HSE predicts that a V<sub>O</sub> center in cubic Y<sub>2</sub>O<sub>3</sub> in Ia-3 (total magnetic moment 0 μB for q = +2 and 1 μB for q = +1) (remark: such energies were too low in their lab check) has a classical (Franck-Condon) emission energy for radiative electron capture at charge +2 of 1.56 eV and a vertical defect-to-conduction-band transition energy, initial charge +1 of 3.63 eV. r²SCAN gives interstitial Hf in monoclinic HfO2 in P21/c (net spin 1 μB at charge +1 and 0 μB at charge 0, in a metastable form at charge +1) (remark: the host also self-traps holes; such energies were too low in their lab check) a vertical emission energy for recombination of a valence band hole with the defect in charge state 0 of 3.13 eV and a vertical excitation energy from the VBM to the defect level, initial charge state +1 of 4.47 eV. HSE gives an Au<sub>Si</sub> center in 4H-SiC in P6<sub>3</sub>mc (h configuration on the Si sublattice, M(q = 0) = 3 μ_B, M(q = -1) = 2 μ_B) (remark: such energies were too low in their lab check) a classical (Franck-Condon) emission energy for radiative electron capture at charge 0 of 1.33 eV, a vertical defect-to-conduction-band transition energy, initial charge -1 of 1.86 eV, a vertical emission energy for recombination of a valence band hole with the defect in charge state -1 of 1.28 eV and a vertical excitation energy from the VBM to the defect level, initial charge state 0 of 1.81 eV. HSE gives a V<sub>C</sub> center in cubic diamond (C) (total magnetic moment 1 μB for q = +1 and 0 μB for q = 0) (remark: the spin is unsure; may be a broken-symmetry spin state; such energies were too low in their lab check) a classical (Franck-Condon) emission energy for radiative electron capture at charge +1 of 4.42 eV, a vertical defect-to-conduction-band transition energy, initial charge 0 of 4.63 eV, a vertical emission energy for recombination of a valence band hole with the defect in charge state 0 of 0.66 eV and a vertical excitation energy from the VBM to the defect level, initial charge state +1 of 0.87 eV. HSE gives S on O's site in alpha-Al2O3 in R-3c (net spin 1 μB at charge +1 and 0 μB at charge 0) (remark: one charge is never the lowest (negative U); such energies were too low in their lab check) a classical (Franck-Condon) emission energy for radiative electron capture at charge +1 of 5.11 eV, a vertical defect-to-conduction-band transition energy, initial charge 0 of 7.49 eV, a vertical emission energy for recombination of a valence band hole with the defect in charge state 0 of 0.63 eV and a vertical excitation energy from the VBM to the defect level, initial charge state +1 of 3.00 eV. HISS gives the V<sub>O</sub>–V<sub>O</sub> pair in monoclinic Ga<sub>2</sub>O<sub>3</sub> (on O bonded to 3 Ga at 1.91 Å on average and O bonded to 3 Ga at 1.87 Å on average, magnetization 1 μB per cell at charge +3 and 0 μB per cell at charge +2, not the lowest-energy form at charge +3) (remark: one charge is never the lowest (negative U); the pair isn't bound at some charges; such values missed their lab check) a classical (Franck-Condon) emission energy for radiative electron capture at charge +3 of 2.17 eV and a vertical defect-to-conduction-band transition energy, initial charge +2 of 5.37 eV. r²SCAN gives a C<sub>O</sub> center in α-quartz SiO<sub>2</sub> in P3<sub>2</sub>21 (total magnetic moment 0 μB for q = +2 and 1 μB for q = +1) (remark: one charge is never the lowest (negative U); such energies were too low in their lab check) a classical (Franck-Condon) emission energy for radiative electron capture at charge +2 of 3.77 eV and a vertical excitation energy from the VBM to the defect level, initial charge state +2 of 2.84 eV. DD-r²SCAN gives a vacancy of B in cubic BAs in F-43m (net spin 3 μB at charge 0 and 2 μB at charge -1) (remark: the spin is unsure; such values missed their lab check) a classical (Franck-Condon) emission energy for radiative electron capture at charge 0 of 1.03 eV, a vertical defect-to-conduction-band transition energy, initial charge -1 of 1.33 eV, a vertical emission energy for recombination of a valence band hole with the defect in charge state -1 of 0.55 eV and a vertical excitation energy from the VBM to the defect level, initial charge state 0 of 0.85 eV. HISS predicts that a Ru<sub>Ga</sub> center in wurtzite GaN in P6<sub>3</sub>mc (N↑ − N↓ equivalent to 3 μB at q = 0 and 4 μB at q = -1, higher-lying local minimum at q = 0) (remark: a lower electronic state was found; the spin is unsure; such values missed their lab check) has a classical (Franck-Condon) emission energy for radiative electron capture at charge 0 of 0.66 eV, a vertical defect-to-conduction-band transition energy, initial charge -1 of 2.21 eV, a vertical emission energy for recombination of a valence band hole with the defect in charge state -1 of 1.85 eV and a vertical excitation energy from the VBM to the defect level, initial charge state 0 of 3.40 eV. DD-r²SCAN gives the N<sub>O</sub>–V<sub>O</sub> pair in monoclinic InGaZnO<sub>4</sub> in P2/m (in the cation-ordered cell, at one O site with 2 Ga and 2 Zn nearest neighbours (average bond 2.03 Å) and another O site with 3 In and 1 Zn nearest neighbours (average bond 2.12 Å), spin moment 1 μB for charge +2 and 0 μB for charge +1, with the charge-+1 state metastable) (remark: the pair isn't bound at some charges; such values missed their lab check) a classical (Franck-Condon) emission energy for radiative electron capture at charge +2 of 0.76 eV, a vertical defect-to-conduction-band transition energy, initial charge +1 of 3.06 eV, a vertical emission energy for recombination of a valence band hole with the defect in charge state +1 of 1.03 eV and a vertical excitation energy from the VBM to the defect level, initial charge state +2 of 3.32 eV. HSE predicts that the Au<sub>Si</sub>–H<sub>i</sub> pair in Si-I (total magnetic moment 2 μB for q = 0 and 1 μB for q = -1) (remark: the spin is unsure; such energies were too low in their lab check) has a classical (Franck-Condon) emission energy for radiative electron capture at charge 0 of 0.34 eV, a vertical defect-to-conduction-band transition energy, initial charge -1 of 0.70 eV, a vertical emission energy for recombination of a valence band hole with the defect in charge state -1 of 0.44 eV and a vertical excitation energy from the VBM to the defect level, initial charge state 0 of 0.80 eV. HISS gives Co on Hf's site in HfZrO4 in Pc (net spin 4 μB at charge +1 and 5 μB at charge 0, in a metastable form at charge +1) (remark: the same atoms are lower as another defect; may be a broken-symmetry spin state; such values missed their lab check) a classical (Franck-Condon) emission energy for radiative electron capture at charge +1 of 4.23 eV. HSE gives O on Ge's site in diamond-cubic Ge in Fd-3m (net spin 1 μB at charge -1 and 0 μB at charge -2) (remark: it has rearranged away from the named sites; such energies were too low in their lab check) a classical (Franck-Condon) emission energy for radiative electron capture at charge -1 of 0.07 eV, a vertical defect-to-conduction-band transition energy, initial charge -2 of 0.33 eV, a vertical emission energy for recombination of a valence band hole with the defect in charge state -2 of 0.46 eV and a vertical excitation energy from the VBM to the defect level, initial charge state -1 of 0.72 eV. r²SCAN gives a Ni<sub>Al</sub> center in w-AlN (total magnetic moment 2 μB for q = -1 and 1 μB for q = -2) (remark: such energies were too low in their lab check) a classical (Franck-Condon) emission energy for radiative electron capture at charge -1 of 0.14 eV, a vertical defect-to-conduction-band transition energy, initial charge -2 of 1.61 eV, a vertical emission energy for recombination of a valence band hole with the defect in charge state -2 of 3.30 eV and a vertical excitation energy from the VBM to the defect level, initial charge state -1 of 4.77 eV. r²SCAN gives a Cr<sub>Zr</sub> center in monoclinic ZrO<sub>2</sub> in P2<sub>1</sub>/c (total magnetic moment 2 μB for q = 0 and 3 μB for q = -1) (remark: the host also self-traps holes; such energies were too low in their lab check) a vertical emission energy for recombination of a valence band hole with the defect in charge state -1 of 0.29 eV and a vertical excitation energy from the VBM to the defect level, initial charge state 0 of 2.32 eV. r²SCAN gives a Ti<sub>Si</sub> center in beta-Si<sub>3</sub>N<sub>4</sub> in P6<sub>3</sub>/m (total magnetic moment 0 μB for q = 0 and 1 μB for q = -1) (remark: such energies were too low in their lab check) a classical (Franck-Condon) emission energy for radiative electron capture at charge 0 of 1.09 eV, a vertical defect-to-conduction-band transition energy, initial charge -1 of 2.52 eV, a vertical emission energy for recombination of a valence band hole with the defect in charge state -1 of 2.47 eV and a vertical excitation energy from the VBM to the defect level, initial charge state 0 of 3.90 eV.